{"formula": "clean TiN (100) facet", "case": "full inhibitor layer of benzoic acid (bound by PhCOOH → C7H5O2* + ½ H2), inhibitor coverage 5.6 nm⁻² (molecules), 1.78 nm² cell", "xc": "r2SCAN+rVV10", "remark": "its electronic state is in doubt", "average oxygen–titanium distance for the bonds that attach the adsorbate to the surface [angstrom]": 2.05, "mean Bader (QTAIM) charge of a molecule's largest adsorbed fragment [e]": -0.70, "difference in cell dipole moment, inhibited minus uninhibited surface (positive if its positive end points outward) [e Å]": 0.16}